Calculated properties

## low-density a-InGaZnO$_{4}$ (ρ = 5.53 g/cm³), O atom (bonded to 1 Ga and 2 Zn; to 1 Ga and 3 Zn without the defect; 2.96 Å from the defect) at interstitial H (charge -1; as a hydroxyl; nearest metals Ga at 2.3 Å, Zn at 2.4 Å, Zn at 2.7 Å, Ga at 2.8 Å and In at 2.9 Å)
LAK on r2SCAN geometries results
remark: such values missed their lab check; a learned potential made the glass; metals trap two of the electrons, and in HSE06 such forms are almost never as stable as charge +1
quadrupole coupling C_Q of ¹⁷O: 4.26 MHz

## amorphous InZnO_x (In/Zn = 1/3), O atom (bonded to 2 In and 3 Zn; 3.86 Å from the defect) at interstitial H (charge +1; as a hydroxyl; nearest metals Zn at 2.5 Å, In at 2.6 Å, Zn at 2.6 Å, Zn at 2.6 Å and Zn at 2.6 Å)
HSE06 on r2SCAN geometries results
remark: such values missed their lab check; a learned potential made the glass
quadrupole coupling C_Q of ¹⁷O: -1.72 MHz